First-principles data

- RbSrNpCl6 (P-31c): r2SCAN+U Sr quadrupolar coupling magnitude 18.1 MHz, Sr NQR frequency ν_NQR (highest line) 3.02 MHz, principal component of the electric field gradient at the chlorine site -2.65 ×10²¹ V/m², ηQ(Cl) 0.91, Cl quadrupolar coupling magnitude 5.23 MHz, Cl NQR frequency ν_NQR (highest line) 2.96 MHz